First-principles data

ωB97X-D3(BJ) predicts that the bimolecular oxidative-addition reaction between PtCl2(CO)(g) and SiH2Cl2(g) producing Pt(SiH2Cl)Cl3(CO)(g) (remark: a species has a lower, rearranged form) has a q_Hirshfeld(Pt) in the product of 0.38 e.

ωB97X-D3(BJ) gives the gas-phase insertion Pt(CH3)2(cod) + SiH2 → Pt(SiH2CH3)(CH3)(cod) (cod: 1,5-cyclooctadiene) a q_Hirshfeld(Pt) in the product of 0.24 e and a q_Hirshfeld(Si) in the product of 0.15 e.